When the reaction PH3(g) + Cl* → PH2* + HCl(g) (exchange with a surface group; the two bonds swap partners) at a surface Si atom on Cl-covered Si(001)-2×1 (2.36 nm² cell) is calculated with RPBE//r²SCAN+rVV10 (remark: not checked against measurements; includes a rearrangement after desorption), the desorption energy of the gaseous product is -1.06 eV.
When the etch step (*O)3Si(CH3) + HF(g) + H2O(g) → (*O)2SiF(CH3) + *OH + H2O(g) (HF breaking the Si-O back bond, with H2O as the proton's relay) on amorphous SiO2 with 4.1 Si-CH3 per nm² (at the Si that starts bonded to O at 1.62, O at 1.64, O at 1.67 and C at 1.85 Å, whose 1.62 Å bond breaks, 1.45 nm² cell) is calculated with HSE06-D3(BJ)//r²SCAN+rVV10 with a ωB97M-V cluster correction (remark: not checked against measurements; a better way to the gas may need less; may include the release of crowding strain; one patch of a glass that a learned potential made; one site of one small amorphous model), the desorption energy of the gaseous product is 0.49 eV.